{"formula": "SiH2(NHtBu)2 adsorbed on amorphous InGaZnO4 with 6.9 OH per nm²", "case": "adsorbed without dissociation, 0.43/nm²", "xc": "ωB97M-V//r2SCAN+rVV10", "remark": "not checked against measurements; one small patch, and a learned potential made the glass; the surface is metastable, as it has a lower form; a bond of the surface opens", "ΔE_ads (negative means binding) [eV]": -1.69}
{"formula": "B2H6 on bare, buckled-dimer Si0.5Ge0.5(100) with p(2×2) periodicity", "case": "adsorbed without dissociation, 0.82/nm²", "xc": "RPBE-D3//r2SCAN+rVV10", "remark": "the same calculation in r2SCAN+rVV10 missed its lab check; one random arrangement of the alloy", "ΔE_ads (negative means binding) [eV]": -0.26}
{"formula": "AlF3 adsorbed on the clean Cu(111) surface", "case": "adsorbed without dissociation, 1.14/nm²", "xc": "rev-vdW-DF2", "remark": "the same calculation in r2SCAN+rVV10 missed its lab check; counts from the monomer, though the vapour can be largely dimers", "ΔE_ads (negative means binding) [eV]": -0.88}
{"formula": "CH3C(CH2)NH2 on the (111) surface of rhodium", "xc": "rev-vdW-DF2", "remark": "this method missed its lab check", "binding energy to the surface (negative if bound) [eV]": -1.89, "ΔE_form with CH4, NH3 and H2 gases as the energy reference [eV]": 1.35}
{"formula": "F(ads) on amorphous HfO2, OH coverage 6.7 groups/nm²", "case": "adsorbate density 0.84 nm^-2", "xc": "ωB97M-V//r2SCAN+rVV10", "remark": "not checked against measurements; one small patch, and a learned potential made the glass", "ΔE_ads (negative means binding) [eV]": -2.52, "E_ad referenced to 0.5 F2 [eV]": -1.70}
{"formula": "SiH4 adsorbed on bare wurtzite ZnO(10-10)", "case": "coverage 0.75 per nm², intact", "xc": "r2SCAN+rVV10", "remark": "not checked against measurements; at best metastable, as a reacted form is lower in r2SCAN+rVV10", "ΔE_ads (negative means binding) [eV]": -0.53}
{"formula": "SiHI3 adsorbed on Ru/Si-terminated CsCl-type RuSi(110)", "xc": "RPBE//rev-vdW-DF2", "remark": "the same calculation in rev-vdW-DF2 missed its lab check", "binding energy to the surface (negative if bound) [eV]": 0.25, "ΔE_form with HI, SiH4 and H2 gases as the energy reference [eV]": -1.56}
{"formula": "acetic acid adsorbed on bare NiSi(010), in the setting Pnma, whose b is the shortest axis", "case": "coverage 0.89 per nm², intact", "xc": "rev-vdW-DF2", "remark": "not checked against measurements; the thin slab distorts; the surface is metastable, as it has a lower form; at best metastable, as a reacted form is lower in r2SCAN+rVV10", "ΔE_ads (negative means binding) [eV]": -1.63}